Calculated properties

Fe(C5HF6O2)(H2O)4²⁺ (aq), octahedral, sextet, ligand bound by 2 carbonyl O; ligand, in any protonation state: hexafluoroacetylacetonate / B3LYP-D4/C-PCM with no outer waters / shortest bond length from Fe to the ligand's carbonyl O 1.977 Å / longest bond length from Fe to the ligand's carbonyl O 2.001 Å / shortest bond length from Fe to water 2.048 Å / longest bond length from Fe to water 2.060 Å
[Fe(C5H7O2)(OH)(H2O)3]⁺ cation in water, octahedral, sextet, ligand bound by 2 carbonyl O; ligand, in any protonation state: acetylacetonate / B3LYP-D4/C-PCM with no outer waters / shortest bond length from Fe to the ligand's carbonyl O 1.975 Å / longest bond length from Fe to the ligand's carbonyl O 2.023 Å / bond length from Fe to hydroxide 1.862 Å / shortest bond length from Fe to water 2.142 Å / longest bond length from Fe to water 2.153 Å